Task: estimate the GGA-PBEsol result for a single Sn adatom at a triangular-microfacet step edge (B step) on the (0001) face of Ti (remark: the same calculation in r2SCAN+rVV10 missed its lab check on metal adatoms; the adatom is metastable, as it's lower once it enters or rearranges the surface).
Answer: energy change on adsorbing a free atom at the step's foot (negative if bound) -5.197 eV

Q: What does ωB97X-D3(BJ) give for the product complex of the gas-phase protolysis TaCp(CO)4 + N2H4 → Ta(NH2NH)(CO)4 + CpH (in the singlet electronic state)?
A: The entropy with respect to the infinitely separated reactants (298 K, 1 bar) is -165.1 J/(mol K) and the net charge of the first reactant fragment from Hirshfeld population analysis is -0.01 e.

Task: estimate the HSE result for W incorporated on the Hf sublattice neighboring Al incorporated on the Zr sublattice (W_Hf–Al_Zr) in ordered Hf0.5Zr0.5O2 in Pc (polar orthorhombic phase, Hf and Zr in alternate (001) planes, charge -3, spin 1, about C1 symmetry, nucleus: O with 1 Al at 1.83 Å, 1 W at 2.09 Å and 1 Zr at 2.12 Å, 2.09 Å from the atom with the most spin) (remark: the sign means little, as η is near 1).
Answer: nuclear quadrupole coupling constant of ¹⁷O 2.99 MHz and η_EFG 0.95

Q: What does HSE06 ΔSCF on r²SCAN+rVV10 geometries give for an F atom (bonded to Si) of intact adsorbed SiF4 on a-HfO2 with F coverage of 6.7 nm⁻² (adsorbed at a surface density of 0.84 × 10¹⁴ per cm²) (remark: its lab check passed, but had no case like this; one small patch, and a learned potential made the glass; the surface is metastable, as it has a lower form; a bond of the surface opens)?
A: The F 1s binding energy (referenced to the vacuum level of the adsorbate-free surface, calibrated to one measured line) is 692.04 eV.

Q: What does HISS give for Sb incorporated on the Zr sublattice (Sb_Zr) in baddeleyite (zirconium dioxide) (μ_tot(q = +1) = 0 μB, μ_tot(q = 0) = 1 μB) (remark: one charge is never the lowest (negative U); the host also self-traps holes; such values missed their lab check)?
A: The emission FWHM at 0 K for hole capture in charge state 0 is 0.61 eV.

Task: estimate the ωB97X-D3(BJ) result for the gas-phase protolysis Pt(CH3)2(cod) + (CH3)2NNH2 → Pt(CH3N(CH3)NH)(CH3)(cod) + CH4 (cod: 1,5-cyclooctadiene).
Answer: entropy change of the reaction at 298 K and 1 bar -44.7 J/(mol K) and ΔZPE of reaction -4.8 kJ mol⁻¹

Task: estimate the r²SCAN result for Pca2₁ ZrO2:N (3.12% anion-site substitution, 1.56% of O sites vacant for charge compensation) (coherent with the polar phase's (111) plane at +2% biaxial strain, in its own energetically preferred orientation, Zr32O61N2 simulation cell) (remark: not checked against measurements).
Answer: calculated band gap Eg (counting any defect levels) 3.7 eV

Task: estimate the r²SCAN+rVV10 result for a C atom (in C8H23N2Si; bonded to 3 H and C; 3.9 Å above the adsorbate-free surface's top heavy atom; one of 2 alike) of reacted SiH2(NEt2)2 (turned into C8H23N2Si (with H from the slab, on Ru)) on Ru(0001) with one fcc-bound H atom per top-layer Ru atom (adsorbed at a surface density of 0.63 × 10¹⁴ per cm²) (remark: other products may be lower).
Answer: interatomic distance between bonded C and H atoms 1.09 angstrom and internuclear distance of the carbon-carbon bond 1.52 angstrom

Task: estimate the rev-vdW-DF2 result for the band of the O-H stretch of hydrogen-bonded OH bonded to two Zn (one mode per cell) at the reacting site before the step O-H* + O-SiH2(NHtBu)* → (O)2SiH2* + tBuNH2 (earlier: SiH2(NHtBu)2 binds at O-H and loses NHtBu as tBuNH2) on amorphous InGaZnO4 with 6.9 OH/nm² (cell area 1.2 nm²) (remark: not checked against measurements; one small patch, and a learned potential made the glass).
Answer: infrared band strength per cell for out-of-plane polarisation 19 km/mol

Q: What does LAK on r²SCAN geometries give for an O atom (bonded to 1 Ga and 2 Zn; to 1 Ga and 3 Zn without the defect; 3.63 Å from the defect) at interstitial H (charge -1; as a hydroxyl; nearest metals Zn at 2.5 Å, Ga at 2.5 Å, Zn at 2.5 Å, Ga at 2.6 Å and Ga at 3.0 Å) in amorphous GaZnO_x (Ga/Zn = 1/1) (remark: such values missed their lab check; a learned potential made the glass; metals trap two of the electrons; includes a lasting rearrangement of the glass; the sign means little, as η is near 1)?
A: The NQCC C_Q for ¹⁷O is -3.10 MHz.

Q: What does HSE06 on r²SCAN geometries give for an In atom (neighbours O at 2.18, 2.19, 2.22, 2.23 and 2.37 Å; H at 1.76 Å; nearest metal Ga at 3.11 Å; 1.76 Å from the defect) at interstitial H (charge -1; as H on metal; nearest metals In at 1.8 Å, Ga at 2.9 Å, Ga at 3.0 Å, Ga at 3.2 Å and Ga at 3.3 Å) in amorphous InGaO_x (In/Ga = 1/1) (remark: such values missed their lab check, which had only other elements; a learned potential made the glass; usually not the lowest form at this charge)?
A: The ¹¹⁵In quadrupolar coupling constant C_Q is -350 MHz and the quadrupolar asymmetry is 0.45.

Q: What does r²SCAN molecular dynamics give for a recoiling O atom in Si2N2O (sinoite structure, axes c < b < a, bonded to 2 Si, 200-atom cell at 0 K, kicked about 3° off [010], 74° from pointing at a bonded neighbour, on a line that passes 1.6 Å from the Si atom 0.4 Å ahead) (remark: not checked against measurements)?
A: The E_stored (relaxed defects, E_PKA = 18.8 eV) is 8.54 eV and the E_stored (relaxed defects, E_PKA = 20.6 eV) is 7.33 eV.